Simulation summary

1. ordered Ge₀.₅Si₀.₅ (space group P3̄m1): HSE06 with spin-orbit coupling calculated E_gap 0.65 eV [experiment: Ge0.5Si0.5 (alloy, amorphous): optical gap 1.45 eV (film, hydrogenated a-Si,Ge:H, about 50 at.% Ge, glow discharge, Tauc plot)]
2. ReZr₇N₈ (space group Fm3̄m), (100) face: the study of adsorption in HSE06+D4 (starting from r²SCAN's structures) energy change on hydrogen adsorption using the HSE06 hybrid functional with Grimme's D4 dispersion -1.39 eV
3. Nb₂CuO₆ (space group Immm): r2SCAN calculated smallest direct band-gap energy Eg,dir 1.27 eV
4. Pt₅Pr (space group P6/mmm): r2SCAN rigidity modulus 78 GPa, elastic modulus (E) 208 GPa
5. BiTlS₂ (space group P6₃/mmc): r2SCAN formation energy -0.49 eV atom⁻¹
6. IrRuY₂ (space group P4/mmm): r2SCAN formation energy -0.59 eV atom⁻¹
7. Fe₄CaP₂ (space group P4₂/mnm): r2SCAN formation energy -0.48 eV atom⁻¹
8. Cr₃FeN₂ (space group P4/nmm): r2SCAN V/N 10.1 Å3/atom